First-principles data

Sr3Hg4CdO8 (space group R-3m) by DFT (r2SCAN) → density 7.07 g/cm³, formation energy with respect to competing phases 18 meV/atom, atomization energy per atom 3.51 eV atom⁻¹
Ba7Hg2Zn4Hf4O21 (space group I-4m2) by DFT (r2SCAN) → density 7.48 g/cm³, formation energy with respect to competing phases 130 meV/atom, atomization energy per atom 5.46 eV atom⁻¹
TlTe2O6 (space group C2/m) by DFT (r2SCAN) → density 6.96 g/cm³, formation energy with respect to competing phases -22 meV/atom, atomization energy per atom 3.65 eV atom⁻¹
Nb6AlSb (space group Pm-3) by DFT-PBEsol → density 8.37 g/cm³, formation energy with respect to competing phases 31 meV/atom, density of states at the Fermi energy 1.66 per eV per atom
Zn5Be4Fe3Si6O24 (space group P1) by r2SCAN+U → density 3.83 g/cm³, formation energy with respect to competing phases 22 meV/atom
magnesium dimolybdate (space group P2_1/c) by r2SCAN+U → density 3.44 g/cm³, formation energy with respect to competing phases 8 meV/atom
Na2InAlTe4 (space group I-4) by r2SCAN+rVV10 → density 4.14 g/cm³, formation energy with respect to competing phases 14 meV/atom, atomization energy per atom 3.09 eV atom⁻¹
Sc3Zr4Tc16Zn (space group P3m1) by DFT (r2SCAN) → density 8.84 g/cm³, atomization energy per atom 5.97 eV atom⁻¹, density of states at the Fermi energy 1.017 per eV per atom